DFT results

## AlZr₂Au₃ (P4/mmm)
PET-OMAD-S (machine-learned potential) results
remark: without LO-TO splitting
highest phonon wavenumber at q = 0 (without LO–TO splitting): 249 1/cm

## Ca₄S₃Se (P4/mmm)
DFT-PBEsol results
remark: without LO-TO splitting
highest phonon wavenumber at q = 0 (without LO–TO splitting): 279 1/cm